Calculated properties

cubic FeRh(111)/fcc Cu(111) junction by r2SCAN+rVV10 → work of separation 3.44 J/m², shortest distance across 2.41 Å, contact potential -0.359 eV
cubic GaSb(110)/tetragonal MgH2(110) junction, coincidence cell 2 by r2SCAN+rVV10 → work of separation 0.445 J/m², shortest distance across 1.61 Å, interface dipole 0.679 eV